1. Pd2ZrS4 (I41/a, no. 88): r2SCAN calculated least direct gap 0.75 eV
2. 4H-GaN (P63mc, no. 186): HSE06 calculated least direct gap 3.10 eV, calculated band gap with spin-orbit coupling 3.09 eV, density 6.11 g/cm³, energy above competing phases -550 meV/atom [expt.: GaN (2H, P63mc): band gap = 3.4 eV; GaN (hexagonal, P63mc): band gap = 3.4 eV; GaN (wurtzite, P63mc): density = 6.1 g/cm³ (300 K)]
3. Cd2PI (Pna21): HSE06 calculated least direct gap 2.05 eV, calculated band gap with spin-orbit coupling 1.97 eV
4. Sn2SbTe2 (R3m, no. 160): r2SCAN calculated least direct gap 0.43 eV